Calculated properties

LDA gives ScAgS2 (P-421m) a ΔH_f of -1.34 eV per atom.
r2SCAN gives ZrPbTeSe₆ (Cm) a cell volume per atom of 28.6 Å3/atom.
GAM predicts that Cd₂Sn₂AsSb₃ (C2) has a K_0 of 32 GPa.
HSE06 predicts that Cs₅F₄Br (C2/m) has a mass density of 4.104 g/cm^3, a mean nearest-neighbour (NN) spacing of 3.025 Å, a lattice parameter along the a axis of 14.42 Å, a lattice parameter b of 4.382 Å, a c-axis length of 11.72 Å and an angle β between the conventional lattice vectors a and c of 116.3 °.
SevenNet-0 (machine-learned potential) gives KLu₂F₇ (Cmmm) a cell volume per atom of 16.3 Å3/atom.
PBEsol gives CuIn₃As₂Se₂ (P-4m2) (remark: without LO-TO splitting) a top zone-centre optical mode of 223 cm^-1.
PBEsol predicts that C40 CrSi₂ (ε_[0001] = -2.4%, uniaxial) has a ΔE vs. the undeformed cell of 8.794 meV atom⁻¹ and a uniaxial stress σ (positive in tension) of -10.25 GPa.
r2SCAN gives Cd₂AgInS₄ (Cm) a mass density of 4.769 g/cm^3, a mean nearest-neighbour (NN) spacing of 2.489 Å, a lattice parameter along the a axis of 15.14 Å, a lattice parameter b of 4.132 Å, a c-axis length of 7.196 Å and an angle β between the conventional lattice vectors a and c of 117.1 °.